First-principles data

Compound & Space group & expt. & Theory & Result \\
\hline
K$_{2}$GdF$_{6}$ & P-62m & - & hybrid DFT (HSE06) & computed least direct gap 0.65 eV \\
Ca$_{2}$InGaF$_{8}$ & P2/m & - & hybrid DFT (HSE06) & computed least direct gap 3.77 eV; computed band gap with spin-orbit coupling 3.38 eV \\
Tl$_{2}$AmP$_{4}$O$_{12}$ & I-4 & - & DFT (r2SCAN) & computed least direct gap 0.28 eV; computed band gap with spin-orbit coupling 0.00 eV \\
PuCl3 & P63/m & - & hybrid DFT (HSE06) & computed least direct gap 3.26 eV \\
tetragonal potassium barium cerium fluoride (KBa2CeF8) & I-4m2 & - & r²SCAN+U & computed least direct gap 2.04 eV \\
Na4ZnP2 & R-3m & - & hybrid DFT (HSE06) & computed least direct gap 1.76 eV; computed band gap with spin-orbit coupling 1.59 eV \\
KNaLiPS$_{4}$ & I-4 & - & DFT (r2SCAN) & computed least direct gap 3.07 eV \\
SrP$_{2}$O$_{6}$ & C2/c & - & DFT (r2SCAN) & computed least direct gap 6.45 eV \\
C$_{2}$H$_{5}$O$_{6}$P & P2$_{1}$/c & - & hybrid DFT (HSE06) & computed least direct gap 7.08 eV; computed band gap with spin-orbit coupling 7.08 eV \\
Ag2Al2TeSe3 & C2 & - & hybrid DFT (HSE06) & computed least direct gap 2.20 eV; computed band gap with spin-orbit coupling 2.11 eV; computed least direct gap with spin-orbit coupling 2.11 eV \\
CeZrSe$_{4}$ & C2/m & - & hybrid DFT (HSE06) & computed least direct gap 1.74 eV; computed band gap with spin-orbit coupling 1.46 eV \\
C$_{18}$H$_{16}$N$_{4}$Pt & C2/c & - & hybrid DFT (HSE06) & computed least direct gap 3.74 eV; computed band gap with spin-orbit coupling 3.66 eV; computed least direct gap with spin-orbit coupling 3.73 eV \\
CaUSi$_{2}$O$_{7}$ & C2 & - & hybrid DFT (HSE06) & computed least direct gap 3.49 eV \\
BaNiReO$_{6}$ & C2 & - & hybrid DFT (HSE06) & computed least direct gap 2.74 eV; computed band gap with spin-orbit coupling 2.55 eV \\
K$_{2}$U$_{2}$SnTe$_{6}$ & C2/m & - & hybrid DFT (HSE06) & computed least direct gap 1.42 eV \\
LiAmO2 & Pnma & - & hybrid DFT (HSE06) & computed least direct gap 2.63 eV \\
Rb2HgF5 & C2/c & - & hybrid DFT (HSE06) & computed least direct gap 1.51 eV; computed band gap with spin-orbit coupling 1.53 eV \\
RuS$_{2}$ & Pnnm & RuS2 (Pa-3): smallest direct gap 1.85 eV & DFT (r2SCAN) & computed least direct gap 1.60 eV \\
Au$_{2}$In$_{2}$SeS$_{3}$ & C2 & - & hybrid DFT (HSE06) & computed least direct gap 1.73 eV; computed band gap with spin-orbit coupling 1.58 eV; computed least direct gap with spin-orbit coupling 1.71 eV \\
CuSc$_{5}$S$_{8}$ & F-43m & - & hybrid DFT (HSE06) & computed least direct gap 2.10 eV; computed band gap with spin-orbit coupling 2.07 eV \\
ZnPO$_{3}$F & P-1 & - & hybrid DFT (HSE06) & computed least direct gap 6.33 eV; computed band gap with spin-orbit coupling 6.18 eV \\
BaSrYNbO$_{6}$ & P-1 & - & DFT (r2SCAN) & computed least direct gap 3.74 eV \\
Ca$_{3}$Ce$_{2}$PuP$_{6}$ & C2/m & - & hybrid DFT (HSE06) & computed least direct gap 0.81 eV \\
SrAu$_{2}$GeSe$_{2}$S$_{2}$ & C2 & - & hybrid DFT (HSE06) & computed least direct gap 1.59 eV; computed band gap with spin-orbit coupling 1.39 eV; computed least direct gap with spin-orbit coupling 1.54 eV \\
C$_{18}$H$_{22}$NiO$_{14}$ & P-1 & - & hybrid DFT (HSE06) & computed least direct gap 3.91 eV \\
MnTiMoO$_{6}$ & P4$_{2}$nm & - & r²SCAN+U & computed least direct gap 0.69 eV \\
Ca2MgI6 & P-31m & - & hybrid DFT (HSE06) & computed least direct gap 4.42 eV; computed band gap with spin-orbit coupling 4.03 eV; computed least direct gap with spin-orbit coupling 4.10 eV \\
HgVCl2 & P-3m1 & - & r²SCAN+U+rVV10 & computed least direct gap 2.28 eV; computed band gap with spin-orbit coupling 1.84 eV \\
IrSi$_{3}$As$_{2}$ & P1 & - & DFT (r2SCAN) & computed least direct gap 1.01 eV; computed band gap with spin-orbit coupling 0.63 eV \\
Rb$_{2}$PbZr$_{3}$O$_{8}$ & R3m & - & hybrid DFT (HSE06) & computed least direct gap 4.88 eV; computed band gap with spin-orbit coupling 4.65 eV; computed least direct gap with spin-orbit coupling 4.67 eV \\
NaCuC$_{2}$ & P4/mmm & - & hybrid DFT (HSE06) & computed least direct gap 2.13 eV; computed band gap with spin-orbit coupling 1.98 eV \\
alluaudite NaMnFe$_{2}$(PO$_{4}$)$_{3}$ & - & - & hybrid DFT (HSE06) & computed least direct gap 2.61 eV \\